According to r2SCAN+rVV10, Zr₅N₂ [C2/c, no. 15] has a shear modulus μ of 76 GPa and a modulus of elasticity in tension of 195 GPa.